Calculated properties

HSE run on Pt on Si's site with added H near the interface of HfO2/SiO2 on Si0.75Ge0.25(001) strained to Si, 3.1 Å into the Si0.75Ge0.25 from interface 1, the upper (001) face of Si0.75Ge0.25 against SiO2 (remark: one site in one model; this method missed its lab check) finished: isotropic part of the 195Pt hyperfine tensor at the atom with the largest spin, charge state 0 = -255.5 MHz